DFT results

Compound & Space group & System & Theory & Remark & Result & experiment \\
\hline
Ta4Au & I4/m & - & HSE06 & - & K$_{0}$ 204 GPa & - \\
trigonal MgGeN$_{2}$ & P3m1, #156 & - & PET-MAD-S 1.6 (machine-learned potential) & - & elastic stiffness coefficient c$_{44}$ 65.74 GPa; Poisson's ratio ν$_{H}$ in the Hill approximation 0.246; polycrystalline longitudinal elastic wave velocity v$_{l}$ 7.556 km/s; polycrystalline transverse sound velocity 4.383 km/s; θ$_{D}$ from elastic constants 633.4 K & - \\
rhombohedral Pb$_{3}$MgSe$_{2}$Te$_{2}$ & R3m, #160 & +1% isotropic strain within the (10$\bar{1}$0) plane & DSH+SOC & - & theoretical lowest direct band-gap energy E$_{dir}$ 0.539 eV & - \\
Nb3As & Pm-3n & - & HSEsol & without LO-TO splitting & top zone-centre optical mode 286 cm-1 & - \\
tetragonal KCuO & I4/mmm, #139 & -3% isotropic strain within the (001) plane & r2SCAN+D3(BJ) & - & theoretical energy gap 1.7 eV & - \\
rhombohedral Ba$_{2}$TlIO$_{6}$ & R3, #146 & fixed Sr$_{2}$TlIO$_{6}$ cell & GW (G0W0@PBE) & - & theoretical lowest direct band-gap energy E$_{dir}$ 3.525 eV & - \\
Heusler MnPd$_{2}$In & - & - & rVV10 & - & net magnetic moment μ 1.1 μB per atom & - \\
hexagonal Ti$_{2}$S & P6$_{3}$/mmc, #194 & - & r2SCAN & - & elastic stiffness coefficient c$_{33}$ 292.3 GPa; elastic stiffness coefficient c$_{44}$ 98.15 GPa; Poisson's ratio ν$_{H}$ in the Hill approximation 0.273; polycrystalline longitudinal elastic wave velocity v$_{l}$ 7.208 km/s; polycrystalline transverse sound velocity 4.030 km/s; θ$_{D}$ from elastic constants 529.2 K & - \\
monoclinic K$_{2}$YBiS$_{4}$ & P2/m, #10 & - & r2SCAN & - & ε$_{s}$ 21 & - \\
eta-Ti$_{3}$N$_{2}$ & - & pressure: 10 GPa & HSE06 & - & cell volume per atom 11 Å^3/atom & - \\
tetragonal RuIr$_{2}$CuAl$_{4}$ & P4mm, #99 & - & PET-OMat-S (machine-learned potential) & without LO-TO splitting & top zone-centre optical mode 415 cm-1 & - \\
skutterudite CoSb$_{3}$ & - & pressure: 0.5 GPa & DD-RSH-CAM & doubtful: the k-points may have missed a band edge, or a crossing of bands & theoretical energy gap 0.8 eV & CoSb3 (skutterudite, Im-3) at ambient pressure: band gap = 0.2 eV (approximate value) \\
cubic FeCoAl$_{2}$ & Fm$\bar{3}$m, #225 & - & PET-OMAD-S (machine-learned potential) & - & Voigt–Reuss–Hill shear modulus 116.5 GPa; VRH-averaged elastic modulus E 288.6 GPa; elastic stiffness coefficient c$_{11}$ 296.5 GPa; elastic stiffness coefficient c$_{12}$ 127.8 GPa; elastic stiffness coefficient c$_{44}$ 144.7 GPa; Poisson's ratio ν$_{H}$ in the Hill approximation 0.239 & - \\
rhombohedral CdO & R3m, #160 & - & PBEsol & - & min. optical phonon freq. at Γ (imag. as negative) 43.85 cm-1 & - \\
rhombohedral CdCN$_{2}$ & R$\bar{3}$m, #166 & +1% biaxial strain parallel to (0001), zero out-of-plane strain & rev-vdW-DF2 & - & E(ε) − E(0) 1.390 meV/atom; average in-plane stress (tensile positive) 1.613 GPa & - \\
tetragonal YGaAl$_{2}$ & P4/mmm, #123 & - & r2SCAN & - & c-axis resistivity–mean free path product 11.42 10⁻¹⁶ Ω m² & - \\
cubic TiMo$_{2}$Ir & F$\bar{4}$3m, #216 & - & vdW-DF-cx & doubtful: it includes the strain energy of another functional's geometry & E$_{form}$ -0.3 eV/atom & - \\
Sn4Si3C & P3m1 & - & r2SCAN & - & cell volume per atom 24 Å^3/atom & - \\
monoclinic TiSnS$_{3}$Se & Pm, #6 & pressure: 2 GPa & rVV10 & - & maximum distance from Ti to its first-shell neighbors 2.652 angstrom; volumetric strain -4.944 % & - \\
orthorhombic Sr$_{3}$PdAs$_{4}$ & Immm, #71 & -1.2% isotropic strain within the (001) plane & r2SCAN & - & maximum distance from Pd to its first-shell neighbors 2.502 angstrom; (001) out-of-plane strain 0.980 % & - \\
LaIrSb & I41md & - & r2SCAN & - & cell volume per atom 25 Å^3/atom & - \\
Na2LiAlI4 & I4/mmm & - & PET-OMat-S (machine-learned potential) & - & elastic stiffness coefficient c$_{44}$ 6.70 GPa; Poisson's ratio ν$_{H}$ in the Hill approximation 0.265; polycrystalline longitudinal elastic wave velocity v$_{l}$ 2.704 km/s; polycrystalline transverse sound velocity 1.529 km/s; θ$_{D}$ from elastic constants 156.9 K & - \\
monoclinic BaMgTeSe & Pm, #6 & - & r2SCAN & - & ε$_{s}$ 15 & - \\
Al5PAs4 & I-4m2 & - & evGW0@PBEsol & - & theoretical energy gap 1.9 eV & - \\